InGaZnO4 in the amorphous phase, O atom (bonded to 1 In, 1 Ga and 1 Zn; 3.38 Å from the defect) at an O vacancy (charge 0; the missing O was bonded to 1 In and 2 Ga; nearest metals Ga at 1.9 Å, In at 2.2 Å, Ga at 3.0 Å, In at 3.0 Å and Zn at 3.5 Å) / HSE06 on r2SCAN geometries (remark: such values missed their lab check; a learned potential made the glass; includes a lasting rearrangement of the glass; the sign means little, as η is near 1) / ¹⁷O QCC (C_Q): -4.79 MHz